HSE gives a nearest-neighbor Zr_Hf–Mg_Hf pair in monoclinic hafnium oxide (space group P2_1/c, #14) (charge -1, spin 1/2, about C1 symmetry, nucleus: O with 3 Hf at 2.04 to 2.18 Å, 2.71 Å from the atom with the most spin) (remark: this charge is never the stable one; the sign means little, as η is near 1) a ¹⁷O quadrupolar coupling constant C_Q of 1.33 MHz and an asymmetry parameter η of 0.90.
r2SCAN on HSE06 geometries gives Cu_Y in cubic yttrium oxide (space group Ia-3, #206) (charge +2, spin 1, on the Y site with 6 O at a mean 2.28 Å, about C1 symmetry, nucleus: O with 4 Y at 2.18 to 2.39 Å, 2.76 Å from the atom with the most spin) (remark: a lower, rearranged state exists) a ¹⁷O quadrupolar coupling constant C_Q of -1.68 MHz and a N↑ − N↓ in the atom's Voronoi cell of 0.127 electrons.
r2SCAN on HSE06 geometries gives Hf on Al's site next to Si on Al's site in theta-Al2O3 (space group C2/m) (charge -1, spin 1/2, on the Al site with 4 O at a mean 1.77 Å and the Al site with 6 O at a mean 1.93 Å, about Cs symmetry, nucleus: O with 2 Al at 1.76 to 1.78 Å and 1 Hf at 2.04 Å, 2.04 Å from the atom with the most spin, mean of 2 alike) a ¹⁷O quadrupolar coupling constant C_Q of -1.67 MHz and a N↑ − N↓ in the atom's Voronoi cell of 0.067 electrons.
r2SCAN on HSE06 geometries gives a nearest-neighbor N_O–F_O pair in anatase titanium dioxide (space group I4_1/amd, #141) (charge +1, spin 1/2, about Cs symmetry, nucleus: O with 3 Ti at 1.91 to 2.00 Å, 2.75 Å from the atom with the most spin, mean of 2 alike) (remark: this charge is never the stable one) a ¹⁷O quadrupolar coupling constant C_Q of 0.79 MHz and a N↑ − N↓ in the atom's Voronoi cell of 0.040 electrons.
r2SCAN on HSE06 geometries predicts that C on O's site next to La on Hf's site in HfZrO4 (space group Pc) (polar orthorhombic phase, Hf and Zr in alternate (001) planes, charge 0, spin 1/2, on the O site with 2 Hf and 2 Zr at a mean 2.19 Å, about C1 symmetry, nucleus: O with 2 Hf at 2.13 to 2.24 Å and 2 Zr at 2.17 to 2.41 Å, 2.55 Å from the atom with the most spin) (remark: this charge is never the stable one) has a ¹⁷O quadrupolar coupling constant C_Q of -1.09 MHz and a N↑ − N↓ in the atom's Voronoi cell of 0.045 electrons.
r2SCAN on HSE06 geometries predicts that a nearest-neighbor Na_Mg–Na_Mg pair in periclase (magnesium oxide) (charge 0, spin 1, about D2h symmetry, nucleus: O with 5 Mg at 2.04 to 2.12 Å and 1 Na at 2.19 Å, 3.15 Å from the atom with the most spin, mean of 4 alike) (remark: HSE06, which gave the structure, may spread the hole too far) has a ¹⁷O quadrupolar coupling constant C_Q of 0.73 MHz and a N↑ − N↓ in the atom's Voronoi cell of 0.061 electrons.
r2SCAN on HSE06 geometries predicts that a nearest-neighbor N_O–Ga_Sn pair in rutile tin dioxide (charge -1, spin 1/2, about C2v symmetry, nucleus: O with 3 Sn at 2.05 to 2.07 Å, 3.22 Å from the atom with the most spin, mean of 2 alike) has a ¹⁷O quadrupolar coupling constant C_Q of 6.09 MHz and a N↑ − N↓ in the atom's Voronoi cell of -0.004 electrons.
DD-PBE0 on HSE06 geometries predicts that N on O's site next to P on Si's site in HfSiO4 (space group I41/amd) (charge +1, spin 1/2, about Cs symmetry, nucleus: O with 1 Si at 1.63 Å and 2 Hf at 2.11 to 2.31 Å, 2.8 Å from the atom with the most spin, mean of 2 alike) (remark: the sign means little, as η is near 1) has a ¹⁷O quadrupolar coupling constant C_Q of -2.82 MHz.
HSE gives a nearest-neighbor F_i–N_O pair in monoclinic zirconia (charge -1, spin 1/2, on the O site with 3 Zr at a mean 2.09 Å, about C1 symmetry, nucleus: O with 3 Zr at 2.05 to 2.11 Å, 2.45 Å from the atom with the most spin) (remark: this charge is never the stable one; the sign means little, as η is near 1) a ¹⁷O quadrupolar coupling constant C_Q of 0.66 MHz and an asymmetry parameter η of 0.92.
r2SCAN on HSE06 geometries predicts that Y_Ge in α-quartz germanium dioxide (charge +2, spin 3/2, about C1 symmetry, nucleus: O with 2 Ge at 1.75 to 1.76 Å, 5.41 Å from the atom with the most spin) (remark: a lower, rearranged state exists; a state with opposed spins is lower; the ground state is unsure) has a ¹⁷O quadrupolar coupling constant C_Q of -6.84 MHz and a N↑ − N↓ in the atom's Voronoi cell of 0.034 electrons.
r2SCAN on HSE06 geometries predicts that a nearest-neighbor Ge_Ga–C_O pair in monoclinic gallium oxide (charge 0, spin 1/2, on the Ga site with 4 O at a mean 1.84 Å and the O site with 3 Ga at a mean 1.87 Å, about C1 symmetry, nucleus: O with 3 Ga at 1.85 to 1.94 Å, 2.75 Å from the atom with the most spin) has a ¹⁷O quadrupolar coupling constant C_Q of 6.23 MHz and a N↑ − N↓ in the atom's Voronoi cell of 0.053 electrons.
r2SCAN on HSE06 geometries gives a nearest-neighbor S_O–Al_Si pair in α-quartz silica (charge +2, spin 1/2, about C1 symmetry, nucleus: O with 2 Si at 1.59 to 1.64 Å, 3.9 Å from the atom with the most spin) a ¹⁷O quadrupolar coupling constant C_Q of -5.46 MHz and a N↑ − N↓ in the atom's Voronoi cell of 0.004 electrons.